Ta at a (10-13)[1-210] STGB in hcp Ru, substituted for Ru, areal solute concentration 2.25 atoms/nm² by r²SCAN -> shortest Ta-Ru distance 2.70 Å, Bader charge of the Ta solute 1.42 e, expansion normal to the boundary, relative to the clean one 0.05 Å